tetragonal Ag₄Al₄Cu (space group I4/mmm, #139) | BEEF-vdW | electronic density of states near the Fermi level (within about 0.4 eV) 0.287 states/eV per atom
rhombohedral CN₄NbZr₄ (space group R3m, #160) | v2-sregTM | electronic density of states near the Fermi level (within about 0.4 eV) 0.355 states/eV per atom